Calculations on the reaction Hf(NMe2)4 → Hf(NMe2)3* + NMe2* (Hf(NMe2)4 = tetrakis(dimethylamido)hafnium) at a full inhibitor layer of butylsilane (bound by SiH3(nBu) → SiC4H11* + ½ H2; 4.7 per nm²) on bare W(110) (1.48 nm² cell) with optB88-vdW//r²SCAN+rVV10 (remark: not checked against measurements; from a constrained structure, not a true saddle) yield a transition-state energy relative to the separated reactants of 5.36 eV, an energy barrier with respect to the adsorbed state of 6.21 eV and a change in transition-state energy on inhibition, inhibited minus uninhibited, most favourable site on each surface of 8.32 eV.